Crystal & System & Functional & Remark & TS Mo···C distance (bond cleavage) [Å] & ν$_{imag}$ of the transition state (magnitude, slab frozen) [cm^-1] & net charge on the adsorbate at the saddle point (Bader partitioning) [e] & ΔZPE‡ (forward) [eV] \\
\hline
reaction MoCp(CO)2* → Mo(CO)2* + (Cp)* on Mo(110) precovered with 11.4 O per nm² & surface cell area 1.75 nm² & rev-vdW-DF2 & the layer has a lower arrangement that the search missed; the barrier may be far too high, as the path may not begin at the reactant's lowest pose & 2.46 & 49 & 0.10 & -0.08 \\